Calculated properties

We ran r2SCAN+rVV10 on Ru/Cu(100) (single adatom, 3% biaxial tensile strain) (remark: the adatom is metastable, as it's lower once it enters or rearranges the surface) and found that its minimum adatom–Cu distance in the ground-state adsorption geometry is 2.43 Å, its vertical adatom height in the most favourable adsorption site, referenced to the clean surface's outermost atom is 1.50 Å, its Bader charge in the most favourable adsorption site is -0.04 e and its absolute Hirshfeld spin moment of the adatom at its most stable site is 2.24 Bohr magnetons.